When Cr incorporated on the Be sublattice in chalcopyrite BeSiAs$_{2}$ is calculated with r²SCAN with HSE06 band edges, the transition level above valence band (+1/0) is 0.49 eV, the transition level below conduction band (+1/0) is 1.17 eV, the transition level above valence band (0/-1) is 1.27 eV and the transition level below conduction band (0/-1) is 0.39 eV.
We ran r²SCAN with HSE06 band edges on Te on the Ge site in trigonal BaGeTeO$_{6}$ [P312] (remark: further charges may be stable) and found that its zero phonon line (hole capture at charge 0) is 3.11 eV, its relaxation energy (hole capture at charge 0) is 1.33 eV, its mean phonon energy (hole capture at charge 0) is 55 meV, its classical barrier to nonradiative capture (hole capture at charge 0) is 0.59 eV, its emission peak if radiative (hole capture at charge 0) is 1.77 eV and its emission width at 300 K (hole capture at charge 0) is 0.72 eV.